crystal, symmetry, case, theory, remark, result
Bi2PdHfO6, Ima2, -, r2SCAN+rVV10, -, computed least direct gap 1.74 eV
Sc2SnTe5, C2/m, -, r2SCAN+rVV10, -, volume 30.7 Å³ per atom
Hf3Ta3Sn5, P63/mmc, spin-restricted, r2SCAN, -, formation energy -0.28 eV per atom
Zr8NbPb3C6, P63/mcm, -, r2SCAN, -, bulk modulus 147 GPa
Ni2SnO4, Cmmm, -, r2SCAN+U, -, magnetic moment 0.00 μB per atom
BaCo2O3, Fdd2, -, r2SCANh, -, computed least direct gap 2.99 eV; density 5.75 g/cm³; energy above competing phases -4 meV/atom
Y2Sc2ZrP3, C2221, -, r2SCAN+rVV10, -, density 4.80 g/cm³; energy above competing phases 95 meV/atom; cohesive energy 5.53 eV/atom; states at Fermi level 0.41 per eV per atom
V3Tc3MnRu (11-20), R-3m, -, r2SCAN, -, surface energy 2.95 J/m²
In2Sn2O5, C2/c, -, r2SCAN+rVV10, -, volume 16.1 Å³ per atom
CaNb3O8 (001), Cm, -, r2SCAN, -, surface energy 0.70 J/m²
GeIr2O5, P1, -, r2SCAN, the magnetic order is undecided, largest atomic moment 0.23 μB; magnetisation 0.01 T; size of the spin polarisation at Fermi level 1 %; lead of parallel spins over the best other order -15 meV per magnetic atom
BeW2N4 (11-20), R3m, -, r2SCAN, -, surface energy 3.17 J/m²